formula & space group & functional & remark & computed energy gap [eV] \\
\hline
Pb3BiRu4O14 & C2 & DFT (r2SCAN) & - & 0.00 \\
monoclinic CuMoO4 & No. 11 & r²SCAN+rVV10 & - & 1.24 \\
orthorhombic CuZnGeO4 & No. 20 & hybrid DFT (HSE06) & - & 3.22 \\
triclinic Zn15PtTi16O48 & No. 1 & r²SCANh & - & 2.24 \\
tetragonal Na4Pt4Al5 & No. 139 & DFT (r2SCAN) & - & 0.00 \\
trigonal SmAl4C3N & No. 164 & DFT (r2SCAN) & 4f levels left out & 0.10 \\
orthorhombic V2W2O11 & No. 38 & DFT (r2SCAN) & - & 2.20 \\
monoclinic ordered In1.75Ga0.25O3 & No. 15 & G0W0 with spin-orbit coupling & - & 2.95 \\
hexagonal ScPtAl & No. 189 & DFT (r2SCAN) & - & 0.00 \\
monoclinic Cs3InO3 & No. 14 & hybrid DFT (HSE06) & - & 3.57 \\
Ge2Sb2O9 & C2/c & hybrid DFT (HSE06) & - & 2.71 \\
hexagonal MgCrN2 & No. 194 & hybrid DFT (HSE06) & - & 1.40 \\
rhombohedral Ca6ZnMnZr8O24 & No. 146 & hybrid DFT (HSE06) & - & 4.76 \\
monoclinic Ga2AlP3HCl & No. 12 & r²SCAN+rVV10 & - & 1.82 \\
triclinic Na2LiGe3SeS5 & No. 2 & hybrid DFT (HSE06) & - & 2.85 \\
Ca3MnN3 & C2/m & hybrid DFT (HSE06) & - & 0.17 \\